Ge dangling bond (backed by two Ge and one O) with added O near the interface of GeO2 on Ge(001), located in Ge, interface 1 at a distance of 0.8 Å; HISS (remark: one site in one model; shallow levels aren't counted; a lower structure may be missing; the passivant also bonds to other atoms; includes a wider rearrangement of the stack; its depth differs with its charge); stable charge state at the Ge VBM 1 e; thermodynamically stable charge state for E_F at the Ge CBM -1 e